Q: What does derived from VASP (r2SCAN) and from harmonic phonons (PBEsol) give for NiHo₂BaO₅ in No. 71?
A: The harmonic heat capacity per volume at 298 K by PBEsol is 2.60 MJ/(m³·K).

Q: What does derived from our DFT code (r2SCAN+U) and from harmonic phonons (PBEsol) give for LiNi3O4 in Pm-3m?
A: The harmonic heat capacity per volume at 298 K by PBEsol is 3.97 MJ/(m³·K).

Task: estimate the derived from our DFT code (r2SCAN) and from harmonic phonons (PBEsol) result for 1T-NiLi₂O₂.
Answer: harmonic heat capacity per volume at 298 K by PBEsol 3.71 MJ/(m³·K)

Task: estimate the derived from our DFT code (r2SCAN) and from harmonic phonons (PBEsol) result for MoUB₄ in No. 191.
Answer: harmonic heat capacity per volume at 298 K by PBEsol 2.76 MJ/(m³·K)

Task: estimate the derived from VASP (r2SCAN) and from harmonic phonons (PBEsol) result for Ni₂SmBaO₅ in No. 123.
Answer: harmonic heat capacity per volume at 298 K by PBEsol 2.77 MJ/(m³·K)

Q: What does derived from our DFT code (r2SCAN) and from harmonic phonons (PBEsol) give for MnNi₂O₄ in No. 65?
A: The harmonic heat capacity per volume at 298 K by PBEsol is 3.22 MJ/(m³·K).

Q: What does derived from VASP (r2SCAN) and from harmonic phonons (PBEsol) give for Zr₂N in No. 136?
A: The harmonic heat capacity per volume at 298 K by PBEsol is 2.14 MJ/(m³·K).